{"formula": "CaLaIrGa", "sg": "No. 38", "xc": "r²SCAN", "D(E) averaged from about 0.2 eV below to about 0.2 eV above E_F [states/eV per atom]": 0.646, "mean Fermi velocity ⟨v_F⟩ [10⁵ m/s]": 3.495, "direction-averaged ω_p [eV]": 3.148, "directionally averaged resistivity–mean free path product [10⁻¹⁶ Ω m²]": 20.95}
{"formula": "YAl", "sg": "No. 221", "xc": "GGA-PBEsol", "electron-phonon coupling strength λ": 0.214, "electron mean free path at 300 K [nm]": 11.49}
{"formula": "BaBi₂Al₂O₇", "sg": "No. 155", "case": "biaxially strained by +1.5% in the (0001) plane, cell otherwise fixed", "xc": "MACE-MPA-0 (machine-learned potential)", "lowest optical phonon frequency at Γ (imaginary shown as negative) [cm^-1]": -36.43}
{"formula": "ordered CdSe₀.₅Te₀.₅", "sg": "No. 123", "xc": "GGA-PBEsol", "D(E) averaged from about 0.2 eV below to about 0.2 eV above E_F [states/eV per atom]": 0.371, "mean Fermi velocity ⟨v_F⟩ [10⁵ m/s]": 4.758}